Compound & Case & Theory & Remark & Result \\
\hline
scandium at a Σ5 coincidence-site-lattice symmetric tilt boundary in fcc Cu, (210) plane and [001] tilt axis & substitutional at Cu site, 1.17 solute atoms/nm² & PBEsol + Landauer transport & the same calculation in r2SCAN missed its lab check on pure metals' clean boundaries; the solute changed the boundary's structure; may not be converged & solute-induced increase in specific grain boundary resistance 0.086 fΩ m²; RA 0.225 fΩ m²; electron reflection coefficient R (mean) 20.7 %; Landauer conductance per unit cross-sectional area 0.9196 ×10¹⁵ S/m² \\
bcc Mo Σ17 (1 5̄ 5)/(7̄ 1̄ 1) asymmetric grain boundary (61.9°) with interstitial C & stability rank 20 (of 64 sites, from the most stable down) by ML interatomic potential, 0.71 solute atoms per nm² of area & LAK + Landauer transport & the same calculation in r2SCAN missed its lab check on pure metals' clean boundaries & solute-induced increase in specific grain boundary resistance 0.022 fΩ m²; RA 1.05 fΩ m²; mean electron reflectivity seen from the (1 5̄ 5) grain 53.6 %; mean electron reflectivity seen from the (7̄ 1̄ 1) grain 56.3 %; Landauer conductance per unit cross-sectional area 0.5247 ×10¹⁵ S/m² \\
O impurity at the hcp Ru (101̄3)[12̄10] symmetric tilt GB & interstitial occupancy, solute areal density of 2.25×10¹⁴ cm⁻² & r²SCAN + Landauer transport & this method missed its lab check on pure metals' clean boundaries; may not be converged & solute-induced increase in specific grain boundary resistance 0.099 fΩ m²; RA 0.417 fΩ m²; electron reflection coefficient R (mean) 42.3 %; Landauer conductance per unit cross-sectional area 1.014 ×10¹⁵ S/m² \\